[r²SCAN] Sc2ZrO5 (space group Cmcm): magnetic moment = 0.0 μB/atom
[r²SCAN] Co2Sn3Te3 (space group R-3): cell volume per atom = 24 Å3/atom
[PBE, from the optical spectrum] Tl2ScSe2 (space group R-3m), wavelength: 633, thickness: 10: plasma frequency of the Drude term = 2.43 eV
[r2SCAN+rVV10] CsZnAs (space group C2/m): cell volume per atom = 32 Å3/atom
[r²SCAN] Ba2NbO2F5 (space group Cc): magnetic moment = 0.0 μB/atom
[DD-r2SCANH with spin-orbit coupling] Li2SnSe3 (space group Cc): calculated energy band gap = 2.7 eV
[r²SCAN] Zr2Se3S (space group R-3m): high-frequency dielectric constant ε∞ (r2SCAN) = 10.28
[r2SCAN+D4] Cd(SCN)2 (space group C2/m): ρ_calc = 2.85 g/cm^3, formation energy ΔEcp relative to the most competing phases = 292 meV atom⁻¹